DFT results

Formula, Symmetry, Theory, Result
Sr3CuMnO6, C2/c, r2SCAN+U shifted to the HSE06 gap, refractive index n for 589 nm light polarised at 34° to the c axis 2.01; b-axis refractive index at 589 nm 2.01; 589 nm refractive index along an indicatrix axis inclined at 37° to a 2.15
Cs2Cu2Sb2Se5, "P-1, triclinic", r2SCAN+rVV10 shifted to the HSE06 gap, refractive index at 589 nm nearly normal to the ac plane 2.67; refractive index n in the crystallographic c direction at λ = 589 nm 3.17; 589 nm refractive index along an indicatrix axis inclined at 4° to a 3.57
Cs2PrSmSe4, "P2/m, monoclinic", r2SCAN+rVV10 shifted to the HSE06 gap, "n(589 nm, E ⊥ ab) 2.37; b-axis refractive index at 589 nm 2.50; RI at 589 nm (along a) 2.50"
Ce2(SeO3)3, "Pnma, orthorhombic", r2SCAN+U shifted to the HSE06 gap, RI at 589 nm (along a) 1.92; b-axis refractive index at 589 nm 1.85; refractive index n in the crystallographic c direction at λ = 589 nm 1.88